Computed values

According to DFT-r2SCAN, TiLa2SrO6 (R-3) has a ΔHf of -3.46 eV/atom.
According to DFT (LDA), Ti2N2O (Cmc21) has a ΔHf of -2.04 eV/atom.